Calculated properties

| Compound | Case | Method | Result |
|---|---|---|---|
| [Ti(NH3)(OH)4(H2O)](aq) | distorted octahedral, singlet | B3LYP-D4/C-PCM with no outer waters | length of the O–H bond to the most positive H atom 0.970 Å; zero-point energy 294.8 kJ/mol; coordination number of titanium 6 |
| [Co(C3H4N2)2(H2O)4]³⁺ in aqueous solution | octahedral, singlet, ligand bound by 2 ring N, protonated at ring N ×2; ligand, in any protonation state: pyrazole | B3LYP-D4/C-PCM with no outer waters | length of the O–H bond to the most positive H atom 0.975 Å; zero-point energy 666.3 kJ/mol; coordination number of cobalt 6 |
| aqueous [Sc(C4H3O6)(H2O)4] | distorted capped trigonal prismatic, singlet, ligand bound by 1 alcohol O and 2 carboxyl O, protonated at alcohol O; ligand, in any protonation state: L-tartrate | B3LYP-D4/C-PCM with no outer waters | length of the O–H bond to the most positive H atom 0.971 Å; zero-point energy 466.3 kJ/mol; coordination number of scandium 7 |
| aqueous [Ge(C2H3O2)2(OH)3]⁻ | trigonal bipyramidal, singlet, ligand bound by 2 carboxyl O; ligand, in any protonation state: acetate | B3LYP-D4/C-PCM with no outer waters | length of the O–H bond to the most positive H atom 0.970 Å; zero-point energy 376.6 kJ/mol; coordination number of germanium 5 |
| WO2F(OH)3³⁻ (aq) | distorted octahedral, doublet | B3LYP-D4/C-PCM with no outer waters | length of the O–H bond to the most positive H atom 0.968 Å; zero-point energy 116.2 kJ/mol; coordination number of tungsten 6 |
| aqueous [Ge(C6H5O3)(OH)4]⁻ | octahedral, singlet, ligand bound by 1 carbonyl O and 1 phenolic O; ligand, in any protonation state: maltolate | B3LYP-D4/C-PCM with no outer waters | length of the O–H bond to the most positive H atom 0.968 Å; zero-point energy 409.6 kJ/mol; coordination number of germanium 6 |